Computed values

| Compound | Space group | Theory | Cell volume per atom [A^3/atom] |
|---|---|---|---|
| cubic Hf3Cu3N | No. 227 | r²SCAN | 14.4 |